DFT results

crystal	system	method	remark	result
monoclinic HfO2(-111) with a hydroxylated surface of 2.3 μ1-OH and 2.3 bridging OH per nm², in which 3.1 OH per nm² were replaced by F	recoil ejection of HfF from the surface, kick along the outward normal to the group HfF as a whole with ligands that it shared with its neighbours, which has 6 Hf-O and 1 F-Hf bonds to the surface and whose Hf lies 2.66 Å below the highest atom, 1.31 nm² cell at 0 K	r²SCAN+rVV10 on r²SCAN geometries	not checked against measurements	rigid separation energy of neutral HfF from the surface (no atoms relaxed) 21.50 eV
Si(110), with one H on each top Si atom, then modified (added HF: 3.2 per nm²)	recoil ejection of SiF3 from the surface, kick along the outward normal to the group SiF3 as a whole, which has 1 Si-Si bond to the surface and whose Si lies 0.97 Å below the highest atom, 1.25 nm² cell at 0 K	PBEsol on r²SCAN geometries	the same calculation in r2SCAN missed its lab check on differences between elements' cohesive energies	rigid separation energy of neutral SiF3 from the surface (no atoms relaxed) 3.30 eV
bare (10-10)-oriented GaN surface	recoil ejection of Ga from the surface, kick along the outward normal to the Ga atom, which has 4 Ga-N bonds to the surface and lies 0.82 Å below the highest atom, 0.99 nm² cell at 0 K	r²SCAN+rVV10 on r²SCAN geometries	not checked against measurements	energy required to fully detach neutral Ga without re-optimisation of any atomic positions 10.90 eV
HCl-modified (3.6 nm⁻²) reconstructed a-Al2O3 surface with OH	recoil ejection of Cl from the surface, kick along the outward normal to the Cl atom, which has no covalent bonds to the surface and is outermost, 1.11 nm² cell at 0 K	RPBE on r²SCAN geometries	not checked against measurements; it's an ion on the surface but leaves neutral, so this includes moving an electron; a learned potential made the glass	energy required to fully detach neutral Cl without re-optimisation of any atomic positions 5.10 eV
(110) surface of copper, initially bare, with 1.4 hydrogen atoms added per square nanometer	recoil ejection of CuH from the surface, kick along the outward normal to the group CuH as a whole with ligands that it shared with its neighbours, which has 7 Cu-Cu and 2 H-Cu bonds to the surface and whose Cu lies 0.51 Å below the highest atom, 0.72 nm² cell at 0 K	RPBE on r²SCAN geometries	the same calculation in r2SCAN missed its lab check on differences between elements' cohesive energies	rigid separation energy of neutral CuH from the surface (no atoms relaxed) 2.98 eV
slab of Si0.5Ge0.5(100)-(2×1) with each dimer atom capped by a single H and HCl subsequently added at an areal density of 3.3 nm⁻²	recoil ejection of Cl from the surface, kick along the outward normal to the Cl atom, which has 1 Cl-Si bond to the surface and is outermost, 1.22 nm² cell at 0 K	RPBE on r²SCAN geometries	not checked against measurements	energy required to fully detach neutral Cl without re-optimisation of any atomic positions 4.17 eV
(100) surface of aluminum, initially bare, with 6.3 chlorine atoms added per square nanometer	recoil ejection of AlCl2 from the surface, kick along the outward normal to the group AlCl2 as a whole, which has 2 Al-Cl bonds to the surface and whose Al lies 1.81 Å below the highest atom, 1.27 nm² cell at 0 K	PBEsol on r²SCAN geometries	the same calculation in r2SCAN missed its lab check on differences between elements' cohesive energies	rigid separation energy of neutral AlCl2 from the surface (no atoms relaxed) 3.16 eV
Ge(100)(2×1) with every dimer capped by OH on one atom and H on the other, the OH groups all on the same side of the row	recoil ejection of GeH from the surface, kick along the outward normal to the group GeH as a whole, which has 3 Ge-Ge bonds to the surface and whose Ge lies 2.12 Å below the highest atom, 1.28 nm² cell at 0 K	r²SCAN	this method missed its lab check on differences between elements' cohesive energies	rigid separation energy of neutral GeH from the surface (no atoms relaxed) 5.66 eV
pristine TiN(100) after an uptake of 11.2 H atoms nm⁻²	recoil ejection of NH3 from the surface, kick along the outward normal to the group NH3 as a whole, which has 1 N-Ti bond to the surface and whose N lies 0.49 Å below the highest atom, 0.71 nm² cell at 0 K	r²SCAN+rVV10 on r²SCAN geometries	not checked against measurements	rigid separation energy of neutral NH3 from the surface (no atoms relaxed) 1.34 eV
α-quartz SiO2(0001), initially bare and closed by siloxane bridges, with 4.9 HF per nm² added	recoil ejection of SiF2 from the surface, kick along the outward normal to the group SiF2 as a whole, which has 2 Si-O bonds to the surface and whose Si lies 1.34 Å below the highest atom, 1.44 nm² cell at 0 K	r²SCAN	not checked against measurements	rigid separation energy of neutral SiF2 from the surface (no atoms relaxed) 10.50 eV
initially bare cubic TaN(100), then modified (N replaced by O: 5.2 per nm²)	recoil ejection of N from the surface, kick along the outward normal to the N atom, which has 4 N-Ta bonds to the surface and lies 2.38 Å below the highest atom, 0.77 nm² cell at 0 K	r²SCAN+rVV10 on r²SCAN geometries	not checked against measurements; r2SCAN probably overstates the slab's magnetism	energy required to fully detach neutral N without re-optimisation of any atomic positions 8.80 eV
AlN(0001) terminated by OH on 75 % and H2O on 25 % of the top-layer Al atoms	recoil ejection of Al(OH) from the surface, kick along the outward normal to the group Al(OH) as a whole, which has 3 Al-N bonds to the surface and whose Al lies 2.28 Å below the highest atom, 1.00 nm² cell at 0 K	r²SCAN	not checked against measurements	rigid separation energy of neutral Al(OH) from the surface (no atoms relaxed) 9.81 eV
(-111) surface of monoclinic ZrO2, originally clean, then Cl-substituted (O replaced by 2 Cl, 3.0 per nm²)	recoil ejection of ZrCl from the surface, kick along the outward normal to the group ZrCl as a whole with ligands that it shared with its neighbours, which has 4 Zr-O, 1 Zr-Cl and 1 Cl-Zr bonds to the surface and whose Zr lies 2.35 Å below the highest atom, 1.33 nm² cell at 0 K	HSE06 on r²SCAN geometries	not checked against measurements	rigid separation energy of neutral ZrCl from the surface (no atoms relaxed) 18.86 eV
monolayer of MoS2, then modified (S replaced by 2 O: 2.9 per nm²)	recoil ejection of O from the surface, kick along the outward normal to the O atom, which has 1 O-Mo bond to the surface and is outermost, 1.40 nm² cell at 0 K	HSE06 on r²SCAN geometries	not checked against measurements	energy required to fully detach neutral O without re-optimisation of any atomic positions 5.66 eV